{"formula": "BaCdSiS4", "sg": "Ama2", "xc": "r2SCAN+rVV10", "density [g cm⁻³]": 3.74, "energy relative to competing phases [meV per atom]": 6, "cohesive energy [eV atom⁻¹]": 4.32}
{"formula": "ordered Sn2SiSe1.5S2.5", "sg": "P1", "xc": "r2SCAN+rVV10", "density [g cm⁻³]": 4.33, "energy relative to competing phases [meV per atom]": 37, "cohesive energy [eV atom⁻¹]": 3.92}
{"formula": "Hf2PbB", "sg": "P63/mmc", "xc": "r2SCAN", "density [g cm⁻³]": 12.45, "energy relative to competing phases [meV per atom]": -32, "cohesive energy [eV atom⁻¹]": 6.03, "density of states at the Fermi level [per eV per atom]": 0.25}
{"formula": "Ti3Be2C4", "sg": "R-3m", "xc": "r2SCAN", "density [g cm⁻³]": 4.29, "energy relative to competing phases [meV per atom]": 6, "cohesive energy [eV atom⁻¹]": 6.53, "density of states at the Fermi level [per eV per atom]": 0.12}
{"formula": "LiSiBS4", "sg": "I-4", "xc": "r2SCAN+rVV10", "density [g cm⁻³]": 2.28, "energy relative to competing phases [meV per atom]": 10, "cohesive energy [eV atom⁻¹]": 4.43}
{"formula": "CsMoBr4", "sg": "R3m", "xc": "r2SCAN", "density [g cm⁻³]": 4.22, "energy relative to competing phases [meV per atom]": 22, "cohesive energy [eV atom⁻¹]": 3.19}
{"formula": "YSi3O", "sg": "P-3m1", "xc": "r2SCAN", "density [g cm⁻³]": 3.42, "energy relative to competing phases [meV per atom]": 9, "cohesive energy [eV atom⁻¹]": 5.61}
{"formula": "YTh5N4", "sg": "P-3m1", "xc": "r2SCAN", "density [g cm⁻³]": 10.36, "energy relative to competing phases [meV per atom]": 115, "cohesive energy [eV atom⁻¹]": 6.61, "density of states at the Fermi level [per eV per atom]": 0.49}